Q: What does LDA give for TiTa3C4 (titanium tantalum carbide) (space group P3m1)?
A: The ΔHf is -0.06 eV atom⁻¹.

Task: estimate the LDA result for ordered SnS1.5Se0.5 (space group Pm) (remark: doubtful: it includes the strain energy of another functional's geometry).
Answer: ΔHf -0.48 eV atom⁻¹

Q: What does GGA-PBE give for Pt2Si (diplatinum silicide) (space group P63/mmc)?
A: The ΔHf is -0.44 eV atom⁻¹.
In the lab, Pt2Si (I4/mmm) shows a formation enthalpy of -213.4 kJ/mol.

Task: estimate the PET-OMAD-S (machine-learned potential) result for Nb5MoN6 (space group Amm2).
Answer: ΔHf -1.18 eV atom⁻¹